Computed values

NbO2F (space group Cc)
functional: r2SCAN
rms displacement along one axis at 298 K (Nb): 0.070 Å
rms displacement along one axis at 298 K (O): 0.109 Å
rms displacement along one axis at 298 K (F): 0.121 Å

Rb₈I₃Cl₄ (space group C2/m)
functional: HSE06
computed band gap: 0.52 eV

K₂C₄O₂S₂·2H₂O (space group P2₁/c)
functional: r²SCAN+rVV10 shifted to the HSE06 gap
direct absorption at 589 nm: 9.6 per μm

Y2NiIrAl (space group Imm2), 193Ir Mössbauer spectrum
functional: r2SCAN
quadrupole splitting (Ir): -4.94 mm/s
field gradient Vzz (Ir): -28.6 ×10²¹ V/m²
field gradient's asymmetry (Ir): 0.88

scandium manganese platinum carbide (Sc₂MnPtC) (space group P4/mmm)
functional: r²SCAN with spin–orbit coupling
orbital moments (spins along b, Mn): -0.008 μB
orbital moments (spins along a, Mn): -0.006 μB

NiPd2Pt (space group P4/mmm)
functional: r2SCAN
field gradient Vzz (Pt): -2.07 ×10²¹ V/m²
field gradient's asymmetry (Pt): 0.00

Y5Co2Ag (space group I4/mcm)
functional: r2SCAN
mean spins by Hirshfeld partitioning (Co): 0.86 μB

1T-TiTe2 (space group P-3m1)
functional: r²SCAN0
formation energy: -0.89 eV/atom
experiment: formation enthalpy = -50.9 kcal/mol

cerium gold chloride (CeAu₂Cl₆) (space group C2/c), Mössbauer signal from 197Au nuclei
functional: r²SCAN+rVV10
quadrupole splitting (Au): -3.17 mm/s
field gradient Vzz (Au): -29.4 ×10²¹ V/m²
field gradient's asymmetry (Au): 0.34

intermetallic MnNi₅ (space group P6̄2m)
functional: r²SCAN with spin–orbit coupling
orbital moments (spins along c, Mn): 0.017 μB
orbital moments (spins along a, Mn): 0.016 μB

sodium iron platinum oxide (Na₄FePtO₆) (space group C2)
functional: r²SCAN+U
rms displacement along one axis at 298 K (Na): 0.096 Å
rms displacement along one axis at 298 K (Fe): 0.070 Å
rms displacement along one axis at 298 K (Pt): 0.056 Å
rms displacement along one axis at 298 K (O): 0.077 Å

C₄₄H₂₈LiN₄ (space group P1̄)
functional: r²SCAN+rVV10
volume: 9.7 Å³/atom

Ge₂B₂O₅ (space group P1)
functional: r2SCAN
rms displacement along one axis at 298 K (Ge): 0.093 Å
rms displacement along one axis at 298 K (B): 0.085 Å
rms displacement along one axis at 298 K (O): 0.096 Å

Dy2Au2Sn (space group P42/mnm), 197Au Mössbauer spectrum
functional: r2SCAN
quadrupole splitting (Au): -1.09 mm/s
field gradient Vzz (Au): -10.3 ×10²¹ V/m²
field gradient's asymmetry (Au): 0.03

alpha-TiNI (space group Pmmn), Te on I's site
functional: r²SCAN+rVV10 with HSE06 band edges
transition level above valence band (+3/+2): 0.04 eV

intermetallic Sc₅Co₂Ag (space group I4/mcm)
functional: r2SCAN
mean spins by Hirshfeld partitioning (Co): 0.59 μB

barium platinum zirconium oxide (Ba₃Pt₂ZrO₉) (space group P6₃/mmc), free holes
functional: r²SCAN with spin–orbit coupling
Seebeck coefficient at 300 K (doping 1e+21 per cm³): 146 μV/K

CuCd2GaSe4 (space group I-42m)
functional: GW (G₀W₀@r²SCAN)
computed least direct gap: 1.35 eV
computed band gap with spin-orbit coupling: 1.31 eV
computed least direct gap with spin-orbit coupling: 1.31 eV

barium palladium gold boride (Ba₂Pd₆AuB) (space group R3̄m)
functional: r2SCAN
field gradient Vzz (Ba): -0.16 ×10²¹ V/m²
quadrupole coupling size (Ba): 0.887 MHz
highest NQR line (Ba): 0.444 MHz

Fe₄Te₃Se (space group Cmm2)
functional: r²SCAN+rVV10 shifted to the HSE06 gap
refractive index at long wavelengths: 3.22
electronic permittivity: 10.4
refractive index at 589 nm: 4.20
birefringence at long wavelengths: 0.644
birefringence at 589 nm: 1.498
onset of direct absorption at 1 per μm: 1.61 eV

iron palladium sulfide (FePd₅S) (space group P4/mmm)
functional: r²SCAN with spin–orbit coupling
orbital moments (spins along a, Fe): 0.064 μB

intermetallic Mg₄Au₂Ga₅ (space group P2/m), Mössbauer signal from 197Au nuclei
functional: r2SCAN
quadrupole splitting (Au): 2.43 mm/s
field gradient Vzz (Au): 22.8 ×10²¹ V/m²
field gradient's asymmetry (Au): 0.19

intermetallic WPtAu (space group P4/nmm)
functional: r2SCAN
quadrupole coupling size (Au): 90.1 MHz
highest NQR line (Au): 45.1 MHz

tetradymite (Bi₂Te₂S), native S interstitial
functional: HSE06
transition level above valence band (+2/0): 0.11 eV
transition level below conduction band (+2/0): 0.68 eV

SnGeTe₂ (space group Pnma), n-type carriers
functional: r²SCAN with spin–orbit coupling
remark: The undoped crystal's own electrons and holes change the coefficient by 10 μV/K or more up to 10¹⁸ per cm³ at 300 K, up to 10¹⁹ at 600 K and up to 10²⁰ at 900 K, and the second set's often at heavier doping and lower temperature too. Those values hang on the gap, and on giving electrons and holes the same relaxation time. r2SCAN usually makes a gap too narrow. HSE06 gives these bands a gap of 0.47 eV
Seebeck coefficient at 600 K (doping 1e+18 per cm³): -123 μV/K
Seebeck coefficient at 600 K (doping 1e+19 per cm³): -239 μV/K
Seebeck coefficient at 600 K (doping 1e+20 per cm³): -166 μV/K
Seebeck coefficient at 600 K (doping 1e+21 per cm³): -65 μV/K

Ga3AlN4 (space group P-43m)
functional: r2SCAN
largest Pockels coefficient: 0.17 pm/V
largest n3r: 2.02 pm/V
largest n3r over the permittivity along the field: 0.21 pm/V

monoclinic ZrO2 (space group P21/c), Ca on Zr's site next to N on O's site
functional: r2SCAN
remark: the host may rearrange around Ca_Zr–N_O(0)
binding energy (positive if they attract) (Ca_Zr(-2) + N_O(+2) → Ca_Zr–N_O(0)): 1.26 eV

Ti4MnRu3 (space group P4/mmm)
functional: r²SCAN with spin–orbit coupling
orbital moments (spins along c, Mn): 0.012 μB
orbital moments (spins along a, Mn): 0.014 μB

R-3m CuRhO2(10-14) on I4/mmm Ca4As2O(001)
functional: r²SCAN+rVV10
work of separation: 1.61 J/m²
interface dipole: 2.43 eV

intermetallic Ca₂IrIn₈ (space group P4/mmm)
functional: r2SCAN
field gradient Vzz (Ir): 1.39 ×10²¹ V/m²
field gradient's asymmetry (Ir): 0.00

intermetallic Ir₂FeGa (space group I4/mmm)
functional: r²SCAN with spin–orbit coupling
magnetic anisotropy constant: 8.64 MJ/m³
magnetic anisotropy energy: 3.0 meV per magnetic atom
magnetic anisotropy field: 22 T
magnetic hardness parameter: 3.37
bound on the energy product: 191 kJ/m³

Sr2MgAu (space group Amm2)
functional: r2SCAN
field gradient Vzz (Au): 10.3 ×10²¹ V/m²
field gradient's asymmetry (Au): 0.43